DFT results

rev-vdW-DF2 predicts that solid Mn(hmds)2(thf)2 (molecular crystal, SG P21/c, 4 f.u./primitive cell) has a mean Mn–N bond distance of 2.010 Å, a mean Mn–O bond distance of 2.235 Å, a shortest intermolecular H···H distance of 2.17 Å, a closest approach of carbon and hydrogen atoms in different molecules of 2.79 Å and a shortest intermolecular C···C distance of 3.53 Å.
r2SCAN meta-GGA predicts that a vanadium dopant on a tantalum site in cubic CTa (Fm-3m, No. 225) has a Bader charge on V of 1.51 e, a V site moment, m(V) of 1.32 μB, a relaxation volume ΔV_rel of -2.6 Å3 and a d_min(V-C) of 2.21 Å.
DFT (PBEsol) gives polar orthorhombic (Pca21) ZrO2 with Ba on 3.12% of the cation sites and Mo on 3.12% of the cation sites (stress-free, one quasi-random Zr30BaMoO64 cell, uniform polarization reversal with the polar and spacer layers swapping roles) (remark: the same calculation in r2SCAN+rVV10 missed its lab check; real films switch at far lower fields) an intrinsic coercive field for forward switching, from the steepest slope of the energy path of 6.8 MV/cm and an E_c (intrinsic, max. path slope, backward) of 7.2 MV/cm.
TASK predicts that a near-interface interstitial H atom in the pseudomorphic In0.5Ga0.5As-on-InP(001) stack (7.0 Å into InP off interface 1, relaxed to 1 P bond(s) at charge +1 and to 1 In bond(s) at charge -1) (remark: one site in one model; one charge is only metastable; its depth differs with its charge; the same calculation in HSE06 missed its lab check) has an energy of the +1/0 transition level relative to the valence-band edge of In0.5Ga0.5As of 1.12 eV.
detailed balance with unit sticking on optB88-vdW//rev-vdW-DF2 gives CH3CH2NCH2* on Al-terminated Ni2Al3(10-11) (remark: the same calculation in rev-vdW-DF2 missed its lab check on binding energies) a log10 k_des (s⁻¹) at 200 °C of -9.5, a log10 k_des (s⁻¹) at 300 °C of -4.7 and a log10 k_des (s⁻¹) at 400 °C of -1.4.
r2SCAN with HSE06 band edges gives interstitial Ar in ScAl7N8 (Cm) (an ordered alloy) (remark: the carriers may be the host's own; a lower state may be missing; the guest may have taken a host atom's site; a charge may not be stable; the host's gap may be too narrow; not converged with the cell's size) a charge-state transition level (2+/+) referenced to the VBM of 1.72 eV and a charge-state transition level (2+/+) under the CBM of 3.63 eV.
RPBE predicts that P diffusion along the coincidence interface of Ru(0001) with O-terminated α-quartz SiO2(0001) (13:4 surface unit cells, twist angle 13.9°, in-plane strain in SiO2 of -0.9% and -0.9%) (remark: the same calculation in r2SCAN missed its lab check; an idealized interface) has a segregation energy, E_seg, with respect to the most stable bulk site in Ru (negative for attraction) of -1.86 eV.
harmonic transition-state theory on RPBE//rev-vdW-DF2 gives the reaction SiCl4* → SiCl3* + Cl* on Si-terminated MnP-type RhSi(011) (axes b < a < c) precovered with 3.8 PF3 per nm² (1.58 nm² cell) (remark: may be too fast, as any rise to the separated fragments isn't counted; the reactant is unbound in this method, so this means little) a log10 k_f(200 °C) in s⁻¹ of -12.4, a log10 k_f(300 °C) in s⁻¹ of -8.2 and a log10 k_f(400 °C) in s⁻¹ of -5.2.